Calculated properties

zinc-blende GaAs (F-43m), Te on As's site next to a vacancy of Ga, charge -1, spin 1/2, about Cs symmetry, nucleus: As with 4 Ga at 2.45 to 2.48 Å, 4.06 Å from the atom with the most spin, mean of 2 alike / r²SCAN on HSE06 geometries (remark: sensitive to the k-mesh; the isotropic part lacks core polarization; in a test radical the isotropic part was over 25% off the all-electron value) / ⁷⁵As isotropic hfcc: 24.9 MHz / axial hyperfine interaction parameter b for ⁷⁵As (where A∥ = a + 2b): 18.8 MHz